Calculated properties

Calculations on low-density a-InGaZnO4 containing one V_O, ρ = 5.24 g cm⁻³ (168-atom sample no. 2, Fermi level at the conduction band minimum, against ½O2) with HISS (remark: a learned potential made the glass; not checked against measurements) yield a ΔE_f of the most stable configuration among the sites, q = +2 of 3.29 eV and a ΔE_f of the most stable configuration among the sites, q = 0 of 2.50 eV.